{"formula": "wolframite indium orthotantalate", "sg": "P2/c, monoclinic", "case": "platinum substituting for tantalum, 1 in 4", "xc": "r2SCAN+rVV10", "net spin magnetization integrated over the cell [μ_B]": 1, "largest atomic spin magnetic moment [μ_B]": 0.327}
{"formula": "BiNa2O6Ta", "sg": "R3, rhombohedral", "case": "germanium substituting for bismuth, 1 in 4", "xc": "BLYP", "remark": "doubtful", "net spin magnetization integrated over the cell [μ_B]": 0.333, "largest atomic spin magnetic moment [μ_B]": 0.033}
{"formula": "SrCaMnO4", "sg": "I4mm", "case": "neutral Ca-on-Mn antisite, 28-atom cell", "xc": "optB88-vdW", "net spin magnetization integrated over the cell [μ_B]": 1, "largest atomic spin magnetic moment [μ_B]": 2.373}
{"formula": "FeGa12Y4", "sg": "Im-3m, cubic", "case": "neutral missing gallium atom (5-fold site), 34-atom cell", "xc": "hybrid DFT (HSE06)", "remark": "doubtful", "net spin magnetization integrated over the cell [μ_B]": 5.044}